Computed values

At the harmonic transition-state theory on rev-vdW-DF2 level, the dissociation of adsorbed CH2NH into adsorbed CH2N and H on Mo(111) (remark: this method missed its lab check on barriers) shows a log10 k_fwd (s⁻¹) at 200 °C of 3.4, a log10 k_fwd (s⁻¹) at 300 °C of 5.1, a log10 k_fwd (s⁻¹) at 400 °C of 6.3, a log10 of the reverse rate constant in s⁻¹ at 300 °C, per site at unit coverages of 0.9 and a reactive sticking coefficient at 300 °C (log10) of 0.0.
At the harmonic transition-state theory on RPBE//rev-vdW-DF2 level, the reaction RhCp(CO)2* + O* → Rh(CO)2* + cyclo[CH(O)CHCHCHCH]* on Rh(111) precovered with 5.1 O per nm² (supercell area of 1.57 nm²) (remark: the barrier may be too low, as DFT didn't follow the whole path; DFT didn't follow the whole path; may be too fast, as any rise to the separated fragments isn't counted) shows a common logarithm of the rate constant of the forward reaction in s⁻¹ per site, at 200 °C and unit coverages of -12.3, a common logarithm of the rate constant of the forward reaction in s⁻¹ per site, at 300 °C and unit coverages of -7.8 and a common logarithm of the rate constant of the forward reaction in s⁻¹ per site, at 400 °C and unit coverages of -4.7.
At the harmonic transition-state theory on RPBE//rev-vdW-DF2 level, Ir(CH2CHCH2)3* + H* -> Ir(CH2CHCH2)2* + CH3CHCH2* on Al/Ir-terminated IrAl (110) (remark: only an estimate, as no saddle converged) shows a common logarithm of the rate constant of the forward reaction in s⁻¹ per site, at 200 °C and unit coverages of 3.0, a common logarithm of the rate constant of the forward reaction in s⁻¹ per site, at 300 °C and unit coverages of 4.8 and a common logarithm of the rate constant of the forward reaction in s⁻¹ per site, at 400 °C and unit coverages of 6.0.
At the harmonic transition-state theory on r²SCAN+rVV10//rev-vdW-DF2 level, the splitting of surface-bound RuO(Me-amd) into RuO and Me-amd adsorbates on the (10-15) face of ruthenium (Me-amd: N,N'-dimethylacetamidinate) (remark: the same calculation in rev-vdW-DF2 missed its lab check on barriers; the barrier may be too low, as DFT didn't follow the whole path) shows a log10 k_fwd (s⁻¹) at 200 °C of 4.7, a log10 k_fwd (s⁻¹) at 300 °C of 6.2, a log10 k_fwd (s⁻¹) at 400 °C of 7.2 and a log10 of the reverse rate constant in s⁻¹ at 300 °C, per site at unit coverages of 1.2.
According to harmonic transition-state theory on rev-vdW-DF2, the reaction SiClF* → SiF* + Cl* on Si-terminated C49-TiSi2(021) (axes a < c < b) (remark: this method missed its lab check on barriers) has a log10 k_fwd (s⁻¹) at 200 °C of 7.2, a log10 k_fwd (s⁻¹) at 300 °C of 8.1, a log10 k_fwd (s⁻¹) at 400 °C of 8.8 and a log10 of the reverse rate constant in s⁻¹ at 300 °C, per site at unit coverages of 3.1.
According to harmonic transition-state theory on rev-vdW-DF2, the TiNF3(a) → TiF3(a) + N(a) step on the TiN(100) slab with a terminating layer of N and Ti atoms (remark: this method missed its lab check on barriers; the saddle has no imaginary mode on a rigid slab) has a log10 k_fwd (s⁻¹) at 200 °C of -13.6, a log10 k_fwd (s⁻¹) at 300 °C of -8.7, a log10 k_fwd (s⁻¹) at 400 °C of -5.3 and a log10 of the reverse rate constant in s⁻¹ at 300 °C, per site at unit coverages of 13.1.
According to harmonic transition-state theory on r²SCAN+rVV10//rev-vdW-DF2, the reaction Si2H6* + Cl* → SiH3SiH2* + HCl* on Si-terminated ZrSi2(021) (axes c < a < b) (remark: the same calculation in rev-vdW-DF2 missed its lab check on barriers; a pose with a barely broken bond is lower) has a common logarithm of the rate constant of the forward reaction in s⁻¹ per site, at 200 °C and unit coverages of -2.9, a common logarithm of the rate constant of the forward reaction in s⁻¹ per site, at 300 °C and unit coverages of 0.0 and a common logarithm of the rate constant of the forward reaction in s⁻¹ per site, at 400 °C and unit coverages of 2.0.
According to harmonic transition-state theory on r²SCAN+rVV10//rev-vdW-DF2, the reaction CH3N(C)CCHN(CH2)CH2* → CH2N(CH2)CHC* + CH3NC* on Ni-terminated δ-Ni2Si(100) (axes b < a < c) (remark: the same calculation in rev-vdW-DF2 missed its lab check on barriers) has a log10 k_fwd (s⁻¹) at 200 °C of 2.9, a log10 k_fwd (s⁻¹) at 300 °C of 4.8, a log10 k_fwd (s⁻¹) at 400 °C of 6.2 and a log10 of the reverse rate constant in s⁻¹ at 300 °C, per site at unit coverages of 0.9.